Simulation summary

| compound | symmetry | functional | result | expt. |
|---|---|---|---|---|
| Hf4Ru3CuSb4 | P-43m | r²SCAN | magnetic moment per atom 0.00 μ_B/atom | - |
| SrBr2 | P4/n | r²SCAN | enthalpy of formation -2.42 eV per atom | formation enthalpy -2.47 eV/atom (298 K) |